Calculated properties

otherwise H-covered Si(001)-2×1, reaction H* + Cl* → HCl(g) (recombinative desorption) at the two atoms of one dimer (Si-H and Ge-Cl), 2.36 nm² cell by HSE06-D3(BJ)//r2SCAN+rVV10 with a CCSD(T) cluster correction (remark: r2SCAN+rVV10 missed its lab check on barriers; no saddle was found) -> reaction barrier 2.46 eV
amorphous In-Ga-Zn oxide (In:Ga:Zn = 4:1:1), O atom (bonded to 2 In and 1 Ga at 1.83 to 2.21 Å), defect-free, quenched sample 1 by r2SCAN with semicore states (remark: such values missed their lab check; a learned potential made the glass) -> ¹⁷O quadrupole coupling C_Q (eQV_zz/h) 4.93 MHz
isolated system of one neutral silicon atom and one neutral molybdenum atom, lowest-energy electronic solution found by scalar-relativistic r2SCAN -> E(HOMO) at a distance of 1.1 Å -3.84 eV, E(HOMO) at a distance of 1.2 Å -3.09 eV, E(HOMO) at a distance of 1.3 Å -3.51 eV, E(HOMO) at a distance of 1.4 Å -3.83 eV, E(HOMO) at a distance of 1.5 Å -4.09 eV, E(HOMO) at a distance of 1.6 Å -4.30 eV
the Y vacancy on Al/Y-terminated D019 Al3Y(10-10), ideal cut, lowest-energy termination by r²SCAN (remark: not checked against measurements) -> effective formation energy (stoichiometric bulk reference, 300 °C) 0.71 eV
hydroxylated monoclinic ZrO2(-111), with 4.5 bridging OH per nm², reaction C2H3O2* + H2O → AcOH + OH* at a full inhibitor layer of acetic acid (bound by AcOH + OH* → C2H3O2* + H2O; 4.5 per nm²), 1.33 nm² cell, gas at 10 Pa by transition-state theory on rev-vdW-DF2//r2SCAN+rVV10 (remark: r2SCAN+rVV10 missed its lab check on layers' densities and losses) -> Ea,des of the gaseous product at 250 °C (Arrhenius) 0.77 eV, common logarithm of k_des in s⁻¹ for the volatile product at 250 °C 11.2
Ag in #225, free-standing 0.78 nm diameter [110] nanowire, periodic cell containing 8 atoms by r²SCAN -> mean bond-length relaxation (d_relaxed − d_ideal)/d_ideal from the ideal cut -1.5 %, max. NW cross-sectional width (nucleus to nucleus) 6.0 Å
Σ43 (335)[1-10] symmetric tilt grain boundary in CsCl-type NiAl by RPBE (remark: not checked against measurements; a lower structure may exist; the cut leaves faces that lie above the crystal's plain ones; may depend on the cell's size) -> ideal work of separation 3.01 J/m²
diamond (C), substitutional Os dopant, spin magnetic moments of 0 and 1 μB in charge states 0 and -1, respectively by DD-r2SCAN (remark: such values missed their lab check) -> spectral width of the emission at T = 0 K (h⁺ capture, initial q = -1) 0.24 eV